bare RuAl(110), surface Ru atom (bonded to H, 6 Al and 4 Ru, and to C and Pt of the adsorbate; 0.3 Å above the adsorbate-free surface's top heavy atom) beside intact adsorbed Pt(MeCp)Me3, coverage 1.00 per nm² by r²SCAN+rVV10 (remark: partly dissociated, with a bond stretched by over 18%; at best metastable, as a reacted form is lower) → bond length between surface Ru and adsorbate Pt 2.86 Å